{"formula": "AlB₄Sb₃P₂", "sg": "#42", "xc": "rMGGAC", "density of states within about 0.2 eV of the Fermi energy [states/eV per atom]": 0.265}
{"formula": "potassium oxide (K₂O)", "sg": "#136", "xc": "MACE-MPA-0 (machine-learned potential)", "single-crystal elastic constant C44 [GPa]": 11.56, "polycrystalline Poisson's ratio ν (Hill average)": 0.313}
{"formula": "Zr5Se4", "sg": "I4/m", "case": "+1% uniaxial strain along [110]", "xc": "DFT-r2SCAN", "c-axis lattice parameter [Å]": 3.654, "ρ_calc [g/cm3]": 6.386, "mean NN distance [Å]": 2.776, "min. Se–1NN distance [Å]": 2.758, "longest Se–X distance (X = first-shell neighbor) [Å]": 2.888, "mean lateral strain ε_lat [%]": -0.328}
{"formula": "L21 MnCo₂Si", "xc": "DFT-HSE06", "computed energy gap [eV]": 0.00, "measured": "band gap 0 eV (full-Heusler, metallic, no gap)"}
{"formula": "AgCuCl₆", "sg": "#149", "xc": "PET-MAD-S 1.6 (machine-learned potential)", "formation energy [eV per atom]": -0.34}
{"formula": "TaCu2", "sg": "Fd-3m", "case": "-0.8% biaxial strain in the (110) plane", "xc": "DFT-PBEsol", "density of states within about 0.2 eV of the Fermi energy [states/eV per atom]": 1.700, "strain energy Es [meV per atom]": 1.404, "average in-plane stress (σxx + σyy)/2 (tensile > 0) [GPa]": -2.094}
{"formula": "TaAsSe", "sg": "P4/nmm", "xc": "DFT-PBEsol", "density of states within about 0.2 eV of the Fermi energy [states/eV per atom]": 0.714}
{"formula": "In₃Al₅As₃Sb₅", "sg": "#160", "xc": "DFT-r2SCAN", "VRH shear modulus G [GPa]": 30.48, "Young's modulus (Voigt–Reuss–Hill average) [GPa]": 77.29, "single-crystal elastic constant C11 [GPa]": 99.90, "single-crystal elastic constant C12 [GPa]": 34.08, "single-crystal elastic constant C13 [GPa]": 29.72, "single-crystal elastic constant C33 [GPa]": 112.7}